Calculated properties

## layered hexagonal (held flat) ZnO with Li on 4.17% of the cation sites and compensating vacancies on 2.08% of the O sites, stress-free, one quasi-random Zn46Li2O47 cell
HSE06 on r2SCAN+rVV10 geometries results
remark: not checked against measurements
energy relative to the wurtzite phase: 111.6 meV per formula unit

## rs-GaN with 12.5 cation% Li and 25 cation% Ti, fully relaxed, single Ga<sub>30</sub>Ti<sub>12</sub>Li<sub>6</sub>N<sub>48</sub> SQS
GGA-PBEsol results
remark: the same calculation in r2SCAN+rVV10 missed its lab check
energy relative to the wurtzite phase: 328.0 meV per formula unit

## nonpolar layered hexagonal AlN in which the layers are held flat and yttrium substitutes for 25% of the cations by filling neighboring basal layers in sequence, unstrained Al<sub>36</sub>Y<sub>12</sub>N<sub>48</sub> supercell
GGA-PBEsol results
remark: not checked against measurements
energy relative to the wurtzite phase: 260.5 meV per formula unit

## layered hexagonal AlN with its layers held flat and As on 2.08% of the anion sites, unstrained Al<sub>48</sub>N<sub>47</sub>As supercell
r2SCAN+rVV10 results
remark: not checked against measurements
energy relative to the wurtzite phase: 249.8 meV per formula unit

## rs-GaN with 12.5 cation% Li and 12.5 cation% Ta, fully relaxed, single Ga<sub>36</sub>Li<sub>6</sub>Ta<sub>6</sub>N<sub>48</sub> SQS
r2SCAN meta-GGA results
remark: the same calculation in r2SCAN+rVV10 missed its lab check
energy relative to the wurtzite phase: 424.1 meV per formula unit

## zb-GaN:Ca,Sn with Ca on 8.33% and Sn on 8.33% of cation sites, fully relaxed, single Ga<sub>40</sub>Ca<sub>4</sub>Sn<sub>4</sub>N<sub>48</sub> SQS
HSE06 on r2SCAN+rVV10 geometries results
remark: not checked against measurements
energy relative to the wurtzite phase: 18.9 meV per formula unit

## rs-AlN with 4.17 cation% Li and 8.33 cation% Hf, fully relaxed, single Al<sub>42</sub>Hf<sub>4</sub>Li<sub>2</sub>N<sub>48</sub> SQS
DFT-LDA results
remark: the same calculation in r2SCAN+rVV10 missed its lab check
energy relative to the wurtzite phase: 132.2 meV per formula unit